First-principles data

## α-cristobalite SiO2(101) with 4.9 Si-CH3 per nm², O atom (in O4Ru; bonded to Ru, and to C of the surface) of reacted RuO4 (turned into CH3O4Ru (with CH3 from the slab, on Si)), coverage 0.61 per nm²
r2SCAN ΔSCF on r2SCAN+rVV10 geometries results
remark: not checked against measurements; other products may be lower; less sure, as electrons probably drifted into a level that the hole pulls down
core-level O 1s binding-energy shift (relative to O bonded to Ru in gaseous RuO4): -1.68 eV
final-state (screening) part of the O 1s shift (relative to O bonded to Ru in gaseous RuO4): -0.58 eV

## Al(CH3)Cp adsorbed on Al/Ru-terminated RuAl(110)
optB88-vdW//rev-vdW-DF2 results
remark: the same calculation in rev-vdW-DF2 missed its lab check; an adsorbate's ring lies on the surface, and has nearly left its metal; some starts fell apart, so it may be short-lived
formation energy (against Al(s), CH4(g) and H2(g)): 3.70 eV

## nitrogen substituting for oxygen near the interface of amorphous HfO2 on amorphous In3GaZn2O8, 2.6 Å into the amorphous In3GaZn2O8 from interface 1, at a site bonded to 3 In + 1 Zn, Fermi level at the VBM of amorphous In3GaZn2O8, against N2 molecules and O2 molecules
HSE06 results
remark: one site in one model; includes a wider rearrangement of the stack; not converged with the cell's size; its depth differs with its charge; not checked against measurements
formation energy (charge +5): -4.33 eV
formation energy (charge +4): -2.59 eV
formation energy (charge +3): -0.51 eV

## 4H-SiC, carbon interstitial complexed with a carbon interstitial, most favourable atomic arrangement for each defect charge
HSE06 results
remark: not checked against measurements
transition level above valence band (+2/+1): 0.29 eV
pressure coefficient of the transition level's height above the valence band (+2/+1): 5 meV/GPa
pressure coefficient of the transition level's depth below the conduction band (+2/+1): -3 meV/GPa

## hydroxylated wurtzite ZnO (10-10) with terminal OH, bridging OH and H2O densities of 3.0, 3.0 and 3.0 nm⁻² respectively, reaction O-H* + Ta(NMe2)5 → O-Ta(NMe2)4* + HNMe2 (first ligand exchange), periodic surface cell, 1.34 nm²
r2SCAN+rVV10 results
length of the new Ta-O bond in the product: 2.18 Å

## reaction SiH2Cl2* → SiH2Cl* + Cl* on Si-terminated CoSi2(111) precovered with 1.8 PF3 per nm², cell cross-section 1.12 nm^2
r2SCAN+rVV10//rev-vdW-DF2 results
remark: not checked against measurements
reaction energy (each species adsorbed separately): -0.73 eV

## H loss from adsorbed SiH2I2 to give SiHI2* and H* on the Co/Si termination of CoSi(100) after preadsorption of 3.4 CH2CHCH2/nm², cell cross-section 1.17 nm^2
RPBE//rev-vdW-DF2 results
remark: not checked against measurements; the layer rearranges into a higher form than its reference, and a lower one may exist; it may split as it lands
reaction energy (each species adsorbed separately): -0.30 eV

## abstraction reaction SiH3N(CH3)2 + NH2 → SiH3N(CH2)(CH3) + NH3 in the gas phase
r2SCAN-D4//ωB97X-D3(BJ) results
reaction enthalpy at 298 K: -65.3 kJ/mol

## PtAl2 (Fm-3m), Co on Pt's site
r2SCAN results
Bader charge of Co: -4.04 e
magnetic moment of Co: 0 μB
relaxation volume: -7.1 Å³
shortest Co-Al distance: 2.44 Å

## cubic Y2O3 (Ia-3), interstitial Ti, in the lowest form on its migration path
HSE06 results
remark: depends on the cell's size; not checked against measurements
relaxation volume (charge +4, Fermi level at the valence band top): 22.5 Å³
relaxation volume (charge +4, Fermi level at the conduction band bottom): 41.1 Å³

## breaking of the Si-O bond by H2O attack on Si(CH3)2F-OSiH3 (a molecular model of low-k organosilicate) in aqueous media, associative mechanism, in pure water, 3 extra water molecules treated explicitly
LC-ωPBE-D3(BJ)/SMD//B3LYP-D4 results
remark: this method missed its lab check
Gibbs energy barrier at 25 °C (largest rise from the reactants or any minimum reached first): 93.9 kJ/mol
log10 of the Eyring rate per bond in s⁻¹ (25 °C, in pure water): -3.7

## 2H-CdS (P6₃mc) with Ga substituting for 1.39% of the Cd, 2.8×10²⁰ cm⁻³, non-SOC calculation, ordered array of charge-neutral dopants, undoped r2SCAN+rVV10 cell parameters
TASK on r2SCAN geometries results
remark: not checked against measurements
Fermi level above the conduction band edge (undoped host with as many electrons in rigid bands): 0.571 eV
density of states at the Fermi level (undoped host with as many electrons in rigid bands): 8.9e+20 per eV per cm³

## Zn,Mo-codoped polar orthorhombic ZrO2 (Pca2₁) with 6.25% Zn and 6.25% Mo on the cation sites, cell and ions relaxed to zero stress, single Zr28Zn2Mo2O64 SQS cell
PBEsol results
remark: not checked against measurements
mean optical permittivity: 5.78

## indium gallium oxide (amorphous, 2 In per 1 Ga), O atom (bonded to 2 In and 1 Ga; 3.76 Å from the defect) at interstitial H (charge -1; as H on metal; nearest metals In at 1.9 Å, In at 1.9 Å, Ga at 2.3 Å, In at 3.2 Å and Ga at 3.3 Å)
r2SCAN results
remark: not checked against measurements; a learned potential made the glass; usually not the lowest form at this charge; without the cell's charged background, about 0.2 eV higher per unit of positive charge; with the core hole its sign may differ
initial-state O 1s binding-energy shift (relative to its element's mean in the defect-free film): 0.03 eV
initial-state O 1s binding-energy shift (relative to the same atom without the defect): -0.22 eV

## Sc (P63/mmc), (10-10) surface, 17.3 Å slab, relaxed in the 1×1 cell, cut between atomic planes 1.92 Å apart, for the Sc atom 1.00 Å below the outermost atom
r2SCAN results
remark: a lower, probably false magnetic state was set aside
outward displacement from the bulk site: -0.13 Å
lateral displacement from the bulk site: 0.00 Å
shortest Sc-Sc distance: 3.122 Å

## NH3_ad + F_ad → NH2_ad + HF_ad on HfSi(210) (Si-terminated, b < c < a)
RPBE//rev-vdW-DF2 results
remark: not checked against measurements
reaction energy (each species adsorbed separately): 1.81 eV

## NbAl3 (I4/mmm, #139), vacancy-assisted molybdenum migration, Mo substituting for Al together with an Al vacancy as the initial state, whose lowest-energy solute-vacancy complex places Mo on an Nb site
PBEsol on r2SCAN geometries results
remark: the same calculation in r2SCAN missed its lab check; an upper bound
activation energy of diffusion at a fixed vacancy concentration: 0.64 eV

## Y on the Hf sublattice at the 180° domain boundary on (010) in polar orthorhombic HfO2 (Pca2_1, No. 29), tetragonal pattern not reversed, polar layers in register, biaxially strained -2% across the polar axis, charge -1, defect at (0, 0, 0) of the non-polar parent's unit cell, 52 Å² of wall per defect, wall moves with O kept in its cation tetrahedron
LDA on r2SCAN+rVV10 geometries results
remark: not checked against measurements; may be far too low, as this method favours a form midway through the step
barrier for the same area of wall without the defect: 0.064 eV

## monoclinic ZrO2 (P21/c), N on O's site next to N on O's site, charge +2, spin 1, on the O site with 3 Zr at a mean 2.09 Å and the O site with 3 Zr at a mean 2.09 Å, about C1 symmetry, nucleus: N with 1 N at 1.26 Å and 2 Zr at 2.23 to 2.28 Å, part of the defect and with the most spin
HSE06 results
remark: the ground state is unsure
isotropic ¹⁴N hyperfine coupling a: 12.7 MHz
axial ¹⁴N hyperfine coupling b (A∥ = a + 2b): -11.2 MHz
net spin on the atom (in its Voronoi cell): 0.842 electrons
net s spin on the atom (in its PAW sphere): 0.019 electrons
net p spin on the atom (in its PAW sphere): 0.533 electrons

## ZrN (Fm-3m, #225), (2 1 0)-oriented surface, Zr atom 1.08 Å beneath the outermost atom of a relaxed 1×1 slab, Zr–N-terminated on both sides, thickness 15.4 Å, interlayer spacing 1.03 Å at the cleavage plane
r2SCAN results
remark: r2SCAN probably overstates the clean faces' magnetism
outward displacement from the bulk site: -0.09 Å
lateral displacement from the bulk site: 0.08 Å
Bader charge: 1.83 e
shortest Zr-N distance: 2.155 Å

## indium gallium oxide (amorphous, 1 In per 2 Ga), O atom (bonded to 1 In and 2 Ga; 3.84 Å from the defect) at an O vacancy holding one H (charge -1; as H on metal; the missing O was bonded to 1 In and 2 Ga; nearest metals Ga at 1.5 Å, In at 1.6 Å, Ga at 2.3 Å, Ga at 3.3 Å and In at 3.4 Å)
HSE06 on r2SCAN geometries results
remark: such values missed their lab check; a learned potential made the glass; metals trap two of the electrons, and in HSE06 such forms are almost never as stable as charge +1
quadrupole coupling C_Q of ¹⁷O: 6.58 MHz

## GaAs, interstitial iron atom, charge +2, spin 2, about C3v symmetry, nucleus: As with 4 Ga at 2.51 to 2.52 Å and 1 Fe at 2.61 Å, 2.61 Å from the atom with the most spin
r2SCAN on HSE06 geometries results
remark: rough, as it's sensitive to the k-mesh
quadrupole coupling eQVzz/h of ⁷⁵As: -6.01 MHz

## ScAl (Pm-3m), Mn migration by the vacancy mechanism, on Sc's site, paired with a vacancy of Sc
PBEsol on r2SCAN geometries results
remark: not checked against measurements; the whole cell distorts, so it may depend on the cell's size; an upper bound; activation energies built on it missed their lab check
migration barrier (in all three dimensions): 1.72 eV
top of the highest hop in which the guest moves (above the lowest guest-vacancy pair): 1.53 eV

## amorphous In-Zn oxide (In:Zn = 1:5), O atom (neighbours Zn at 1.91 Å (which has 4 O), Zn at 1.94 Å (4 O), Zn at 1.95 Å (4 O), Zn at 2.11 Å (4 O)), defect-free, quenched sample 4, 1 eV broadening, energy scale calibrated to ZnO's measured peak
r2SCAN with half a core hole results
remark: not checked against measurements; a learned potential made the glass
peak cross-section of the O K-edge absorption (the only peak): 1.43 Mb